Mg3Mn3Se4Te2 in P3m1 | DFT (LDA) (remark: not the ground state) | net moment: 1.25 μB/atom